Calculated properties

Task: estimate the optB86b-vdW result for δ-MoN (P63mc).
Answer: density of electronic states g(E) within roughly 0.4 eV on either side of the Fermi level 0.390 states/eV per atom

Task: estimate the GGA-PBE result for CdZnO2 (R3m) (+0.5% biaxial strain in the (0001) plane).
Answer: volume 14.6 Å3/atom

Q: What does r²SCAN give for ScInAl2N4 (No. 156) (-3% (10-10) biaxial strain)?
A: The lowest optical-branch frequency at the BZ center (negative for an imaginary mode) is 73.06 cm^-1, the average electronic part of the relative permittivity is 5.385 and the long-wavelength index of refraction (isotropic average) is 2.321.

Q: What does r²SCAN give for ZrTiPd2Si4 (No. 6)?
A: The density of electronic states g(E) within roughly 0.2 eV on either side of the Fermi level is 0.268 states/eV per atom.

Experiment gives CdS (F-43m) a band gap of 2.42 eV (sphalerite, 298 K).
Task: estimate the PBE+D3(BJ) result for zinc-blende CdS (F-43m).
Answer: calculated band gap 1.09 eV

Task: estimate the GGA-PBEsol result for InGa2As3 (P3m1) (+1.6% biaxial strain in the (10-10) plane).
Answer: lowest optical-branch frequency at the BZ center (negative for an imaginary mode) 43.54 cm^-1

Task: estimate the GGA-PBE result for NiAl2 (No. 139).
Answer: compression modulus 124 GPa

Task: estimate the PBE+D3 result for β-silicon nitride (-0.75% uniaxial strain parallel to [0001]).
Answer: directional harmonic mean hole mass ⟨1/m_h*⟩⁻¹ 0.999 m_e